Calculations on a Ga atom (neighbours O at 1.75, 1.80 and 1.80 Å; nearest metal Zn at 2.78 Å; 2.29 Å from the defect) at an O vacancy (charge +2; the missing O was bonded to 2 Ga and 1 Zn; nearest metals Ga at 2.3 Å, Ga at 2.8 Å, Zn at 3.4 Å and In at 4.0 Å) in low-density amorphous InGaZnO4 (5.24 g/cm³) with LAK ΔSCF on r2SCAN geometries (remark: not checked against measurements; a learned potential made the glass; without the cell's charged background, about 0.2 eV higher per unit of positive charge) yield a core-electron binding energy shift ΔCEBE of Ga 2p from the Ga mean in the defect-free film of 0.92 eV.